NaAuSe2 (C2/m) | HSE | net spin moment 0.00 μB per atom
NiTa4Se3 (Pmc21) | r²SCAN+rVV10 | net spin moment 0.00 μB per atom